DFT results

ωB97M-V//ωB97X-D3(BJ) predicts that the gas-phase dissociative electron attachment e⁻ + La(NH2)(NMe2)2 → La(NH2)(NMe2)⁻ + NMe2 (remark: not checked against measurements) has a thermodynamic energy threshold E_thr at 0 K of 2.90 eV. DFT-HSE06 predicts that the O-H pair (O_N–Hᵢ) in c-boron nitride (charge +1, spin 1/2, about C3v symmetry, nucleus: N with 4 B at 1.54 to 1.57 Å, 4.54 Å from the atom with the most spin, mean of 3 alike) (remark: this charge is never the stable one) has a nitrogen-14 hyperfine interaction tensor eigenvalue closest to zero of 3.00 MHz, a ¹⁴N A-tensor eigenvalue of intermediate magnitude of 3.03 MHz, an A(¹⁴N) principal value (largest in magnitude) of 4.48 MHz and a part of the ¹⁴N hyperfine constant a_iso due to core-electron spin polarization of -0.35 MHz. HSE06 ΔSCF on r²SCAN+rVV10 geometries predicts that a Cl atom (bonded to Mo, and to Ti of the surface) of intact adsorbed MoO2Cl2 on surface-hydroxylated anatase TiO₂(001) (4.7 OH_t/nm²) (adsorbate coverage of 0.78 per nm²) (remark: its lab check passed, but had no case like this; the real surface's full reconstruction is left out) has a Cl 2p3/2 BE (vs. E_vac of the adsorbate-free surface, one-point calibration to experiment) of 204.78 eV. RPBE//r²SCAN+rVV10 predicts that the reaction Sn-O-H* + Sn(NMe2)4 → Sn-O-Sn(NMe2)3* + HNMe2 (next cycle's ligand exchange; following O-H* + SnCl4 → O-SnCl3* + HCl and then O-SnCl3* + H2O → O-SnCl2(OH)* + HCl and then O-SnCl2(OH)* + H2O → O-SnCl(OH)2* + HCl and then O-SnCl(OH)2* + H2O → O-Sn(OH)3* + HCl; the grafted Sn is bonded to one O and one OH of the surface) on (101) face of α-cristobalite (SiO₂) bearing 4.9 single silanols (≡Si–OH) per square nanometre (simulation cell of area 1.63 nm²) (remark: r2SCAN+rVV10 missed its lab check on barriers; a barrierless path may exist; the starting surface has a lower form) has a transition-state energy above the adsorbed reactants of -0.09 eV, a ΔETS (vs. separated reactants) of 0.18 eV, a reverse barrier from the adsorbed products of 0.76 eV and an effective barrier with desorption included (largest climb from any state to a later one along the reaction path) of 0.34 eV. ωB97X-D3(BJ) predicts that gaseous Pd(NH2)(acac)⁻ (doublet, anion of: (acetylacetonato)(amido)palladium) has a ZPE correction of 3.691 eV. optB88-vdW//rev-vdW-DF2 predicts that the dissociation of adsorbed SiH₂I₂ into adsorbed SiH₂I and I on the F-covered, Si-terminated NbSi₂(101̄2) surface (16.3 F nm⁻²) (A = 1.53 nm²) (remark: not checked against measurements; the surface itself rearranges; it may split as it lands; the layer rearranges into a higher form than its reference, and a lower one may exist; an adsorbed state may be short-lived; the layer has a lower arrangement that the search missed; may include a further rebuilding of the surface) has a reaction energy with each species adsorbed separately of 0.81 eV. DFT-r2SCAN predicts that indium-doped ZrO₂ in the polar Pca2_1 phase, In on 6.25% of cation sites with compensating V_O on 1.56% of O sites ((001) film, equibiaxial strain +2%, one SQS realization (Zr₃₀In₂O₆₃), lowest unconstrained path found for polarization switching in 32 f.u.) (remark: not checked against measurements; the path passes a structure below both polar states; the saddle is unconfirmed) has a ferroelectric switching barrier of 4.1 meV per formula unit. HSE06 at r²SCAN's lattice gives B on Mg's site next to N on O's site in MgO (Fm-3m) (charge 0, Cs symmetry, local vibrational mode: the highest of 4, shared by the defect's B and N) (remark: its lab check passed, but had no case like this) a harmonic vibrational frequency of 1241 cm-1. DFT-r2SCAN gives the N-Se pair (N_Si–Se_Si) in c-silicon (lowest-energy configuration for each charge state) a lowest principal value of the force dipole tensor at defect charge q = 0 (positive when it dilates the crystal) of -16.8 eV, a second-largest principal component of the elastic dipole tensor for charge state 0 (positive if the defect expands the lattice) of -16.8 eV and a maximum eigenvalue of the elastic dipole tensor Pij for q = 0 (positive = expansive) of 1.5 eV. LAK on r²SCAN geometries gives an In atom (bonded to 6 O; 3.30 Å from the defect) at an O vacancy holding one H (charge +1; as H on metal; the missing O was bonded to 1 In and 3 Ga; nearest metals Ga at 1.9 Å, Ga at 1.9 Å, Ga at 2.2 Å, In at 2.3 Å and Ga at 3.4 Å) in amorphous In-Ga mixed oxide with a molar In-to-Ga ratio of 1:2 (remark: such values missed their lab check, which had only other elements; a learned potential made the glass) a quadrupole coupling constant C_Q of ¹¹⁵In of -137 MHz. r²SCAN+rVV10 gives polar orthorhombic (Pca21) ZrO₂ with Sc on 3.12% of the cation sites and H on 1.56% of the anion sites (stress-free, one SQS (Zr₃₁ScO₆₃H), homogeneous switching, polar layers become spacers and spacers become polar) (remark: not checked against measurements; the band's highest image may be no saddle; another path to the same state is lower) a ferroelectric switching barrier of 114.1 meV per formula unit. HSE06 (partly with r²SCAN force constants) + T-matrix and Boltzmann transport predicts that Sb on Zn's site in zinc-blende ZnSe (F-43m) (charge +1, no free-carrier scattering, 1e20 defects/cm³) (remark: the same calculation in r2SCAN missed its lab check on dopants that give free carriers; the defect's scattering is probably a little low; from a small supercell, whose images affect the defect strongly) has a loss of lattice thermal conductivity (LTC) at 300 K of 49 % and an increase in thermal resistivity at 300 K of 54 m K/kW. DFT (LDA) predicts that the ZrSSe-on-SnSe₂ bilayer, with the ZrSSe layer ordered Se-Zr-S upward, going from AbC AcB to AbC BaC stacking by sliding (site letters run upward, cations lowercase and anions uppercase, layers constrained to equal in-plane lattice constants) (remark: not checked against measurements; the LDA lacks long-range dispersion) has an interlayer binding energy per area in AbC BaC stacking of 13.17 meV/Å^2. DFT-HSE06 predicts that Si substituting for Ga near the a-Al₂O₃/a-InGaZnO₄ interface (0.3 Å deep in the a-InGaZnO₄ layer measured from interface 2, bonded to 5 O) (remark: one site in one model; involves a charge at which the stack's own anions bond to each other; not converged with the cell's size; an unsure charge correction; this method missed its lab check; includes rebonding) has an offset ΔQ of the potential energy minima in the configuration coordinate diagram, +3/+1 of 20.6 amu^½ Å. DFT-r2SCAN predicts that diffusion of the interstitial C along the coincidence interface of C54 TiSi2(001) with Ru(0001) (matched at 1:3 surface cells, rotated by 29.9°, Ru strained by 2% and 1.4%, with a the shortest axis and c the longest) (remark: this method missed its lab check; an idealized interface) has a migration barrier Em, [110] direction of 1.26 eV, an activation energy for in-plane migration normal to [110] of 1.50 eV, an excess migration barrier over bulk for the easiest direction of 0.28 eV and a migration barrier in the easiest direction minus the bulk's, plus the segregation energy of -0.44 eV. r²SCAN+rVV10 predicts that a surface Ga atom (bonded to 3 O, and to Cl of the adsorbate; 0.2 Å below the adsorbate-free surface's top heavy atom; one of 2 alike) beside reacted BCl3 (split into BCl2 (on Ga and O) and Cl (on Ga)) on β-Ga₂O₃ (010) surface without adsorbates (adsorbate coverage of 0.73 per nm²) (remark: the surface is metastable, as it has a lower form; other products may be lower) has a smallest bonded Ga–O distance of 1.75 Å, a maximum Ga–O bond length of 1.87 Å and a Ga(surface)-Cl(adsorbate) bond distance of 2.35 Å.